We ran rev-vdW-DF2 on the reaction cyclo[CH(SiH)CHCHCHCH]* → (Cp)* + SiH* on Co/Si-terminated CoSi2(110) and found that its Si-C bond length in the transition state (breaking bond) is 2.55 Å, its magnitude of the TS imaginary frequency with the slab atoms held fixed is 131 cm-1, its net Bader charge of the adsorbate at the transition state is -0.44 e and its ΔE_ZPE‡ for the forward reaction is -0.06 eV.
When Si(CH3)3(N(C(CH3)(NCH3))(CH3))* → Si(CH3)2(N(C(CH3)(NCH3))(CH3))* + CH3* over Ni(111) is calculated with rev-vdW-DF2, the Si-C bond length in the transition state (breaking bond) is 2.00 Å, the magnitude of the TS imaginary frequency with the slab atoms held fixed is 141 cm-1, the net Bader charge of the adsorbate at the transition state is -0.20 e and the ΔE_ZPE‡ for the forward reaction is -0.04 eV.